## Al4Nb2La (#139), (100) face, t_film = 14.0 Å
HSE results
remark: doubtful: it includes the strain energy of another functional's geometry
surface energy: 1.7 J m⁻²

## In2Au3Pt (#12), (100) face, t_film = 12.7 Å
DFT-LDA results
density of states N(E) averaged over approximately EF ± 0.2 eV: 0.281 states/eV per atom

## Mn2Na3SbO6 (#12), zinc-for-manganese substitution (Zn_Mn), on 1 of 6 sublattice sites
PBEsol+DMFT results
highest long-lived on-site d-electron moment in the paramagnetic (PM) phase: 4.855 μB
largest instantaneous d-electron local moment: 4.869 μB

## GaPtU (#189)
HISS results
density of states N(E) averaged over approximately EF ± 0.4 eV: 0.375 states/eV per atom
spin polarization near the Fermi level: 13.34 %
highest spin moment of any atom: 1.984 μB

## PdNb3, (010) slab, roughly 9 Å in thickness, corresponding to a {110} face of the cubic parent
WC results
calculated band gap: 0.0 eV

## Ni2Pt7Co2Fe3 (#123)
r²SCAN results
stiffness matrix element C13: 172.0 GPa
stiffness matrix element C33: 310.8 GPa
stiffness matrix element C44: 115.2 GPa
highest spin moment of any atom: 3.279 μB
ν_VRH: 0.313

## Mo6WNb (#123), neutral niobium-site vacancy (V_Nb), 32-atom supercell
GGA-PBEsol results
density of states N(E) averaged over approximately EF ± 0.4 eV: 0.609 states/eV per atom

## Au4Sr2Ba2AsP3 (#5)
r²SCAN results
density of states N(E) averaged over approximately EF ± 0.4 eV: 0.202 states/eV per atom
E_mix (ref. BaSrAu2P2 and BaSrAu2As2, both I-4m2): 1.547 meV/atom

## MgY2F8 (C2/m), (001) surface, 12.9 Å film
HISS results
CBM depth below vacuum: 0.9 eV

## TiHf2Se3Te3 (#156), arsenic-for-tellurium substitution (As_Te) (site 3 of 3), on 1 of 12 sublattice sites
r²SCAN+D3(BJ) results
density of states N(E) averaged over approximately EF ± 0.4 eV: 0.203 states/eV per atom

## CuMg2Ca2 (#166), (11-20) face, t_film = 7.8 Å
HSE results
remark: doubtful: it includes the strain energy of another functional's geometry
surface energy: 0.7 J m⁻²

## PtTi3Si4 (#6)
MS-PBEl results
density of states N(E) averaged over approximately EF ± 0.4 eV: 0.560 states/eV per atom

## CaCs2Cl2I2 (#139)
AM05 results
remark: doubtful
orientationally averaged effective hole mass (harmonic average): 1.320 m0

## MgCr2O4 (I41/amd), Pt substituting for Cr, 1 in 8
optB88-vdW results
remark: doubtful: the moment doesn't fit the electron count, so bands are partly filled on this k-mesh
cell spin magnetic moment: 2.152 μB
highest spin moment of any atom: 2.618 μB

## Sc8CN3 (R-3m), Hf substituting for Sc (next to 3 N), 1 in 16
mBEEF results
density of states N(E) averaged over approximately EF ± 0.4 eV: 0.579 states/eV per atom

## Rh7Sc3P4 (#12)
r²SCAN+D3(BJ)-ATM results
density of states N(E) averaged over approximately EF ± 0.4 eV: 0.502 states/eV per atom